Calculated properties

Task: estimate the BEEF-vdW result for NdPdSn [P-62m, no. 189].
Answer: crystallographic density D_x 8.58 g cm⁻³ and density of states at the Fermi energy 0.37 per eV per atom

Task: estimate the r²SCAN result for Y2Ni2Cu [Immm, no. 71].
Answer: crystallographic density D_x 6.71 g cm⁻³, energy relative to the most stable decomposition products -4 meV/atom, cohesive energy of the solid 4.63 eV atom⁻¹ and density of states at the Fermi energy 0.56 per eV per atom

Task: estimate the r²SCAN result for SrMo5O8 [P21/c, no. 14].
Answer: crystallographic density D_x 7.08 g cm⁻³, energy relative to the most stable decomposition products -74 meV/atom and cohesive energy of the solid 5.93 eV atom⁻¹

Task: estimate the r2SCAN+rVV10 result for La2O(CN2)2 [C2/c, no. 15].
Answer: crystallographic density D_x 5.02 g cm⁻³, energy relative to the most stable decomposition products -18 meV/atom and cohesive energy of the solid 6.62 eV atom⁻¹